First-principles data

We ran TASK on an O vacancy with added 2 F near the interface of amorphous La2O3 on amorphous SiO2 (1.8 Å into the amorphous La2O3 from interface 1) (remark: one site in one model; a metastable level in HSE06; includes a wider rearrangement of the stack; the same calculation in HSE06 missed its lab check) and found that its +1/0 CTL referenced to the VBM of amorphous La₂O₃ is 0.36 eV.

When the reaction O-H* + O-P(NMe2)2* → (O)2P(NMe2)* + HNMe2 (later ligand exchange; following O-H* + P(NMe2)3 → O-P(NMe2)2* + HNMe2; the grafted P is bonded to one O of the surface) on a-SiO₂ (4.1 OH/nm²) (1.45 nm² cell) is calculated with r2SCAN+rVV10 (remark: one patch of a glass that a learned potential made; so low a frequency is only rough), the TS imaginary frequency (lower bound) is 118 cm^-1.

We ran DFT-r2SCAN on Ti-doped InGaZnO₄ (R3m, 4% of Zn sites, 4.9×10²⁰ cm⁻³) (crystal with Ga and Zn in separate layers, periodic array of neutral dopants, at the undoped r2SCAN lattice) (remark: not checked against measurements) and found that its average relative change in lattice parameter for an unconstrained cell is 0.170 %, its relative c-axis expansion expected on cell optimization is 0.216 %, its stress-free strain perpendicular to c is 0.147 %, its dopant lattice expansion coefficient β = (Δa/a)/N is 3.47 Å3 and its computed bandgap shift caused solely by the dopants' lattice strain is -0.021 eV.

We ran r2SCAN on HSE06 geometries on the B-Al pair (B_Si–Al_Si) in sinoite (Si₂N₂O) (charge -1, spin 1/2, about C1 symmetry, nucleus: Si with 1 O at 1.62 Å and 3 N at 1.70 to 1.77 Å, 1.77 Å from the atom with the most spin) (remark: the isotropic part lacks core polarization) and found that its ²⁹Si a_iso is 30.5 MHz and its axial spin-dipolar term b of the ²⁹Si A-tensor (A∥ = a_iso + 2b) is 0.43 MHz.

When an ordered alloy with ruthenium at a site fraction x = 1/16 on the molybdenum sublattice of Mo [Im3̄m] (neutral Mo15Ru cell of symmetry Pm-3m, in tension along [100], other stresses relaxed) is calculated with RPBE, the true stress at 1% elongation is 3.35 GPa, the true stress at 2.5% elongation is 8.02 GPa, the true stress at 5% elongation is 14.7 GPa, the true stress at 7.5% elongation is 19.7 GPa, the true stress at 10% elongation is 22.9 GPa and the true stress at 11.2% elongation is 23.6 GPa.

We ran DFT-r2SCAN on an O atom (bonded to 4 Zn; 3.33 Å from the defect) at an O vacancy (charge 0; the missing O was bonded to 1 Ga and 3 Zn; nearest metals Ga at 1.4 Å, Zn at 1.6 Å, Zn at 2.2 Å, Zn at 2.3 Å and Zn at 3.2 Å) in gallium zinc oxide (amorphous, 1 Ga per 2 Zn) (remark: not checked against measurements; a learned potential made the glass; with the core hole its sign may differ) and found that its initial-state O 1s core-level shift (CLS) from the mean O binding energy in the defect-free film is -0.23 eV and its initial-state O 1s core-level binding energy shift relative to the same atom in the defect-free structure is 0.11 eV.

We ran ωB97M-V//ωB97X-D3(BJ) on the gas-phase dissociative electron attachment e⁻ + GeCl3(hfac) → GeCl3⁻ + hfac (hfac: hexafluoroacetylacetonato) (remark: not checked against measurements) and found that its thermochemical threshold at 0 K is -0.91 eV.

We ran LDA on r2SCAN+rVV10 geometries on a t-Hf₀.₅Zr₀.₅O₂ (101) slab in vacuum (P42/nmc, 5 cation layers) (indexed on a 3.6 × 3.6 × 5.2 Å cell, Hf and Zr in alternate planes, with 4 HF taken up on each face per 45 Å² cell) (remark: not checked against measurements; it may have no barrier to the lower form; sensitive to the arrangement of H; only metastable) and found that its magnitude of the vacuum-level step across the film is 0.21 eV.

When the reaction NiCl* → Ni* + Cl* on Ni/Si-terminated NiSi(010) (axes b < a < c) is calculated with harmonic transition-state theory on r2SCAN+rVV10//rev-vdW-DF2 (remark: the same calculation in rev-vdW-DF2 missed its lab check on barriers; the saddle has no imaginary mode on a rigid slab; the saddle is mainly another motion than the bond's breaking), the lg(k_fwd/s⁻¹) at 200 °C is 11.2, the lg(k_fwd/s⁻¹) at 300 °C is 11.4, the lg(k_fwd/s⁻¹) at 400 °C is 11.6 and the log10(k_rev/s⁻¹) at 300 °C, per site at unit coverages is 9.6.

When P63mc 4H-SiC with 2.78% Mg occupancy of the Si sublattice (1.3×10²¹ cm⁻³) (periodic array of neutral dopants, site beside 4 C (quasi-cubic), at the undoped r2SCAN lattice, site symmetry 3m, no spin-orbit coupling) is calculated with LAK on r2SCAN geometries (remark: not checked against measurements; another form is close in energy, and other methods may prefer it), the dopant-induced CB edge shift (host-core reference) is 0.058 eV, the spectral weight P_Km(k) of the conduction band edge state is 98 %, the fraction of the conduction band edge state on magnesium is 0.5 % and the conduction band edge spin splitting (minority minus majority) is -0.001 eV.

We ran DFT-r2SCAN on an In atom (bonded to 6 O; 3.07 Å from the defect) at an O vacancy holding two H (charge +2; as one H on metal and a hydroxyl; the missing O was bonded to 1 In and 2 Zn; nearest metals Zn at 1.9 Å, Zn at 2.0 Å, In at 2.1 Å, In at 3.3 Å and Ga at 3.4 Å) in a-In–Ga–Zn–O with cation ratio In:Ga:Zn = 3:1:2 (remark: such values missed their lab check, which had only other elements; a learned potential made the glass) and found that its quadrupole coupling constant C_Q of ¹¹⁵In is -282 MHz and its asymmetry parameter η of the electric field gradient tensor is 0.42.

When the aqueous cleavage of the Si-O bond of SiF3-OAl(OH)3⁻ (a cluster model of a silicate of Al) by HF with H3O⁺ (3 further explicit waters, etchant at 1 mol/L, its parts already together, associative path) is calculated with r2SCAN-D4/SMD//B3LYP-D4 (remark: this method missed its lab check; includes the metal's uptake of water; the metal may hold too few waters; forms with a further bridge, which can be much lower, were left out), the ΔG(separated reactants → adduct IM3) at 25 °C is -44.9 kJ mol⁻¹, the free energy of the adduct INT4 relative to the isolated reactants at 25 °C is -62.4 kJ mol⁻¹, the G_rel of the 5th TS (Si-O bond scission, T = 25 °C, referenced to separated reactants) is -21.1 kJ mol⁻¹ and the Gibbs energy ΔG of the post-reactive complex relative to the reactants at infinite separation (25 °C) is -31.6 kJ mol⁻¹.

We ran r2SCAN molecular dynamics on one impact of a neutral 75 eV Ar atom on clean Si(100)-p(2×2) asymmetric-dimer surface after addition of 13.5 F/nm² (incident along the normal, aimed at a point 0.1 Å from the middle of the widest gap between the top atoms, on a line that passes 1.44 Å from F 0.5 Å below the top and 0.89 Å from Si 3.5 Å below the top, slab at 0 K, at the moment of the greatest force on the projectile) (remark: one trajectory, not a mean) and found that its F_projectile is 104.7 eV/Å, its instantaneous distance of the projectile from the nearest silicon atom is 1.29 angstrom and its E_k(projectile) is 19.44 eV.

We ran TASK on H interstitial near the GeO₂–Ge(111) interface (1.5 Å into the amorphous GeO2 from interface 1, bonded to 1 O at charge +1, bonded to 1 O at charge -1) (remark: one site in one model; the H stays a proton, with its electrons on the stack's own atoms; the same calculation in HSE06 missed its lab check) and found that its U_eff = E(q+1) + E(q−1) − 2E(q) at q = 0 is 0.43 eV.

When the band of the scissor of CH2 bonded to C and Ir (2 modes per cell) at the reacting site after the step ZnEt* → Zn* + Et* (earlier: ZnEt2 dissociates at its bond to Et) on clean Ir(111) (1.0 nm² cell) is calculated with rev-vdW-DF2 (remark: such values missed their lab check in r2SCAN+rVV10; the product may have lower forms), the ω_harm (intensity-weighted mean) is 1378 cm^-1.

When one Rh interstitial in carbon-doped oxide (SiCOH) with a methyl-to-Si ratio of 1/3 (mean over cells' lowest sites) is calculated with r2SCAN+rVV10 on r2SCAN geometries (remark: not checked against measurements; the glass is a bond-switching model), the E(+1/+2) - E_VBM is 0.50 eV, the E(0/+1) - E_VBM is 2.59 eV and the acceptor ionization energy (-1/0) is 4.71 eV.

We ran BEEF-vdW on rev-vdW-DF2 geometries on an ordered monolayer of the carboxylic acid C9H18O2 (R-COOH → RCOO* + ½ H2, R = octyl) on bare (110)-oriented NiAl surface (4.33 molecules per nm², 1 per cell) (remark: not checked against measurements) and found that its per-molecule reaction energy ΔE_r (from the uncoated surface and gaseous reactant, ΔE_r < 0 favorable) is -1.92 eV and its bare-substrate work function is 4.93 eV.

When an O atom (bonded to 2 In and 1 Ga; 2.95 Å from the defect) at an O vacancy (charge 0; the missing O was bonded to 1 In and 2 Ga; nearest metals Ga at 1.5 Å, In at 1.5 Å, Ga at 2.5 Å, Ga at 3.3 Å and In at 3.4 Å) in indium gallium oxide (amorphous, 1 In per 2 Ga) is calculated with DFT-r2SCAN (remark: such values missed their lab check; a learned potential made the glass), the nuclear quadrupole coupling constant C_Q of ¹⁷O is 5.39 MHz and the asymmetry parameter η of the electric field gradient tensor is 0.30.

When Ru incorporated on the Pb sublattice (Ru_Pb) in rock-salt PbSe [Fm3̄m] is calculated with r2SCAN+rVV10 (remark: the spin is unsure), the number of unpaired electrons per defect of charge +3 is 3, the number of unpaired electrons per defect of charge +2 is 2, the number of unpaired electrons per defect of charge +1 is 1, the number of unpaired electrons per defect of charge 0 is 0.0, the local magnetic moment on the Ru atom in charge state +3, within its PAW sphere is 1.46 μB and the local magnetic moment on the Ru atom in charge state +2, within its PAW sphere is 1.15 μB.

We ran DD-r2SCAN on the N-N pair (N_O–N_O) in MgO (magnesium oxide) (in its lowest form at each charge) (remark: not checked against measurements) and found that its E(+2/+3) - E_VBM is 2.13 eV, its shift per unit pressure of the (+3/+2) defect level measured from the valence band edge, E_T − E_V is -46 meV/GPa and its ∂(E_CBM − ε(+3/+2))/∂P is 111 meV/GPa.

We ran r2SCAN with half a core hole on an O atom (neighbours Ga at 1.86 Å (which has 4 O), Ga at 1.99 Å (4 O), In at 2.09 Å (6 O)) in indium gallium oxide (amorphous, 1 In per 5 Ga) (defect-free, quenched sample 3, 1 eV broadening, energy scale calibrated to ZnO's measured peak) (remark: not checked against measurements; a learned potential made the glass) and found that its oxygen K-edge photoabsorption cross section at peak 1 of 3 is 0.99 Mb, its X-ray absorption cross-section σ at the 2nd of 3 O K-edge peaks is 0.95 Mb and its O K-edge NEXAFS cross section at the 3rd of 3 maxima is 0.87 Mb.

We ran DFT-PBEsol on S diffusion along the Σ7 (21-30)[0001] symmetric tilt grain boundary in hcp Ru (remark: the same calculation in r2SCAN missed its lab check) and found that its activation energy Q for diffusion parallel to [0001], incl. any defect formation is 1.37 eV.

We ran r2SCAN on r2SCAN+rVV10 geometries on one H2O molecule in borosilicate glass with four B to 15 Si (modelled as Si30B8O72) (remark: not checked against measurements; the glass is a bond-switching model; in some cells what the saddle joins is unconfirmed, or the barrier is only a lower bound for its path, or a lower path may be missing) and found that its 5-cell median of the bottleneck energy on the easiest permeation path through the glass, relative to the permeant in vacuum is 0.32 eV and its migration barrier from the lowest-energy site to the highest saddle point on the most favorable path through the glass, median across 5 simulation cells is 0.95 eV.

We ran HSE06 on r2SCAN geometries on an In atom (bonded to 6 O; 3.72 Å from the defect) at an O vacancy holding one H (charge +1; as H on metal; the missing O was bonded to 3 In and 1 Ga; nearest metals Ga at 2.0 Å, In at 2.1 Å, In at 2.2 Å, In at 2.4 Å and In at 3.6 Å) in indium gallium oxide (amorphous, 3 In per 1 Ga) (remark: such values missed their lab check, which had only other elements; a learned potential made the glass) and found that its quadrupole coupling constant C_Q of ¹¹⁵In is 259 MHz.

When an N atom (in FN; bonded to F, and to Pt of the surface) of reacted NF3 (split into FN (on Pt) and 2 × F (on Pt)) on clean Pt(111) (coverage 0.94 per nm²) is calculated with r2SCAN ΔSCF on r2SCAN+rVV10 geometries (remark: not checked against measurements; other products may be lower), the N 1s BE shift from N with 3 bonded F neighbors in NF₃ vapor (WF of the adsorbate-free surface added) is -10.24 eV, the N 1s binding-energy shift excluding final-state relaxation, with the pre-adsorption surface work function added (reference: N bonded to 3 F in gas-phase NF₃) is -3.40 eV and the final-state (FS) term of the N 1s CLS (ref. N bound to 3 F in NF₃ gas, adsorbate-free surface WF added) is -6.84 eV.

We ran ωB97X-D3(BJ) on the gas-phase protolysis WCl5 + H2O2 → W(OOH)Cl4 + HCl and found that its newly formed W–O bond distance in product 1 is 1.91 angstrom, its W–O Mayer bond order in the first product (new bond) is 1.36, its W Hirshfeld charge (first product) is 0.54 e, its new H–Cl bond length in the second product is 1.28 angstrom and its Mayer bond index for the H-Cl bond formed in the second product is 0.99.

When the reaction Si-CH3 + CH3OH → Si-OCH3 + CH4 of one molecule with one Si-CH3 bond in OSG (SiCOH) with one methyl group per Si atom (modeled as Si₂₂C₂₂O₃₃H₆₆) (at one 1.85 Å bond picked for a low transition state, with the attacked Si bonded to 2 O and 2 C, and the leaving C to 3 H and 1 Si at angles of 111°, 111° and 112° to the bond) is calculated with r2SCAN on r2SCAN+rVV10 geometries (remark: not checked against measurements; the glass is a bond-switching model), the reactant complex energy with respect to the isolated molecule and the empty glass is -0.06 eV.

When a polar o-phase (Pca21) ZrO₂ (101) film with 4 layers of metal ions and vacuum on both sides (polar axis c, with 3 H2O taken up on each face and 1 × (H⁺ taken off on the positive face and H⁺ added on the negative face) per 37 Å² cell) is calculated with HSE06 on r2SCAN+rVV10 geometries (remark: not checked against measurements; the bare film is only metastable), the H₂O uptake energy per cell with respect to the clean slab (negative values favor uptake) is -7.675 eV.

When an O vacancy near the interface of HfO2/SiO2 on Si(001) (model 2) (0.5 Å into the amorphous SiO2 from interface 1, the upper (001) face of Si against SiO2, total charge 0, reaction: Si-Si + H2O → Si-OH + H-Si) is calculated with DFT-r2SCAN (remark: one path at one site in one model; the bonds that change differ from those named; only H's modes are counted; not checked against measurements), the forward-barrier shift from zero-point motion with hydrogen is -0.156 eV, the forward-barrier shift from zero-point motion with deuterium is -0.111 eV, the ΔE_ZPE,rev (H) is -0.080 eV, the ZPE correction to the reverse activation energy (D) is -0.057 eV, the ΔZPE of reaction for H is -0.076 eV and the ZPE correction to the reaction energy (D) is -0.054 eV.

We ran RPBE-D3//r2SCAN+rVV10 on Si₂H₆ on wurtzite ZnO(0001) hydroxylated with 5.6 bridging OH per square nanometre (coverage 0.92 per nm², reacted: split into 2 × SiH3 (on O), 1 Si-Si bond opened) (remark: not checked against measurements; electrons probably enter the slab's conduction band, so it's sensitive to the cell and method; the slab has an unscreened polarization field; other products may be lower) and found that its reactive chemisorption energy, gas-phase reference (negative = exothermic) is -1.80 eV.

We ran harmonic transition-state theory on rev-vdW-DF2 on the reaction Hf(cyclo[CCHCHCHCH])(NH)Cl* → Hf(cyclo[CCHCHCHCH])(NH)* + Cl* on Hf/N-terminated HfN(100) (remark: this method missed its lab check on barriers) and found that its lg(k_fwd/s⁻¹) at 200 °C is 2.3, its lg(k_fwd/s⁻¹) at 300 °C is 4.2, its lg(k_fwd/s⁻¹) at 400 °C is 5.5 and its log10(k_rev/s⁻¹) at 300 °C, per site at unit coverages is 8.6.

We ran HSE06 on r2SCAN+rVV10 geometries on tetragonal (P42/nmc) HfO2 with Sc on 6.25% of the cation sites and compensating vacancies on 1.56% of the O sites (clamped to the polar phase's (111) plane at +3% biaxial strain, in its own lowest orientation, one quasi-random Hf30Sc2O63 cell) (remark: not checked against measurements; the tetragonal cell is distorted, and is tetragonal only on average) and found that its offset of the highest occupied level from that of the polar Pca2_1 film, aligned at the anions is 0.00 eV and its CBM position referenced to the CBM of the polar Pca21 film, using anion alignment is 0.38 eV.